First-principles data

| Formula | Space group | Functional | Remark | Energy of formation [eV/atom] |
|---|---|---|---|---|
| tetragonal CoPd<sub>2</sub>AuIn<sub>2</sub> intermetallic | P-4m2 | r2SCAN | - | -0.2 |
| CoPtAg2Al4 | P4mm | SevenNet-0 (machine-learned potential) | - | -0.5 |
| trigonal lanthanum zirconium platinum germanide (LaZrPt<sub>2</sub>Ge<sub>2</sub>) | P-3m1 | r2SCAN | - | -1.1 |
| hexagonal Nb<sub>4</sub>MgC<sub>2</sub>As | P-6m2 | PET-OMAD-S (machine-learned potential) | - | -0.5 |
| CdHg3MgSe5 | C222 | LDA | doubtful: it includes the strain energy of another functional's geometry | -0.5 |
| tetragonal NiCu<sub>4</sub>Ag<sub>4</sub> intermetallic | I4/mmm | PBEsol | - | 0.1 |
| orthorhombic Al<sub>5</sub>N<sub>3</sub>O<sub>3</sub> | Pmm2 | r2SCAN | - | -2.3 |
| CaYAg2Sn2 | P-3m1 | r2SCAN | - | -0.6 |